DFT results

We ran MACE-MPA-0 (machine-learned potential) on the (100) surface of Pt4CuSn [C2/m] (6.6 Å film) and found that its surface energy is 1.21 J/m2.

We ran HSE06 on the V8Ir (110) surface [I4/mmm] (slab thickness = 12.6 Å) (remark: doubtful: it includes the strain energy of another functional's geometry) and found that its surface energy is 3.09 J/m2.

We ran PET-OMat-S (machine-learned potential) on the Co2PtNi4 (010) surface [Imm2] (slab thickness = 5.2 Å) and found that its surface energy is 2.37 J/m2.

When the LaYFe2CGe2 (010) surface [Cm] (slab thickness = 4.0 Å) is calculated with vdW-DF3-opt2, the surface energy is 1.87 J/m2.

When the PdTe5 (100) surface [P2/m] (slab thickness = 5.1 Å) is calculated with PET-OMat-S (machine-learned potential), the surface energy is 0.23 J/m2.

We ran LDA on the (101) surface of Sc2BiO2 [I4/mmm] (7.0 Å film) (remark: doubtful: it includes the strain energy of another functional's geometry) and found that its surface energy is 1.07 J/m2.

We ran HISS+SOC on the LaRuCoB2 (100) surface [I-4m2] (slab thickness = 7.5 Å) (remark: doubtful: it includes the strain energy of another functional's geometry) and found that its surface energy is 2.39 J/m2.

When the La5CS4 (110) surface [I4/m] (slab thickness = 19.3 Å) is calculated with vdW-DF2 (remark: doubtful: it includes the strain energy of another functional's geometry), the surface energy is 0.81 J/m2.

We ran PBEsol on the (10-11) surface of Mg3Au2Ag2 [R-3m] (11.7 Å film) and found that its surface energy is 1.20 J/m2.

When the Ba2Cd (110) surface [I4/mmm] (slab thickness = 8.9 Å) is calculated with HISS (remark: doubtful: it includes the strain energy of another functional's geometry), the surface energy is 0.37 J/m2.

We ran r²SCAN+D4 on the (100) surface of Hg3Zn2Te5 [Imm2] (4.5 Å film) (remark: doubtful: it includes the strain energy of another functional's geometry) and found that its surface energy is 0.24 J/m2.

We ran r²SCAN on the In5P2As3 (100) surface [C2] (slab thickness = 14.2 Å) and found that its surface energy is 0.92 J/m2.

We ran r²SCAN on the (100) surface of Ba2Sc2Sb2P [I4/mmm] (4.9 Å film) and found that its surface energy is 0.61 J/m2.

We ran SevenNet-l3i5 (machine-learned potential) on the RuNi4Al5 (110) surface [C2/m] (slab thickness = 7.7 Å) and found that its surface energy is 1.71 J/m2.

When the (11-20) surface of RuO3 [P6322] (11.8 Å film) is calculated with HSE06 (remark: doubtful: it includes the strain energy of another functional's geometry), the surface energy is 0.19 J/m2.

When the LaPtBN (100) surface [P4/nmm] (slab thickness = 9.5 Å) is calculated with rMS-RPBEl (remark: doubtful: it includes the strain energy of another functional's geometry), the surface energy is 1.60 J/m2.

When the Mg2RuGa (10-10) surface [P6_3/mmc] (slab thickness = 14.9 Å) is calculated with HSE06 (remark: doubtful: it includes the strain energy of another functional's geometry), the surface energy is 1.54 J/m2.

When the HfNi6Ge6 (10-11) surface [P6/mmm] (slab thickness = 3.8 Å) is calculated with HSE06 (remark: doubtful: it includes the strain energy of another functional's geometry), the surface energy is 1.48 J/m2.

When the YHOSe (010) surface [P2_1/m] (slab thickness = 5.9 Å) is calculated with MACE-MPA-0 (machine-learned potential), the surface energy is 0.65 J/m2.

When the CoAg3Zn4 (110) surface [P4/mmm] (slab thickness = 10.1 Å) is calculated with MACE-MPA-0 (machine-learned potential), the surface energy is 0.98 J/m2.

We ran WC on the (110) surface of Nb5Ru3 [P4/mmm] (6.7 Å film) (remark: doubtful: it includes the strain energy of another functional's geometry) and found that its surface energy is 2.52 J/m2.

We ran HSEsol on the Pd8SbP2 (100) surface [C2/m] (slab thickness = 10.6 Å) (remark: doubtful: it includes the strain energy of another functional's geometry) and found that its surface energy is 1.32 J/m2.

We ran r²SCAN on the (110) surface of TaNb2Al [P4/mmm] (9.5 Å film) and found that its surface energy is 2.28 J/m2.

We ran PBEsol on the Pt2Ag3 (110) surface [P4_2/m] (slab thickness = 8.9 Å) and found that its surface energy is 1.79 J/m2.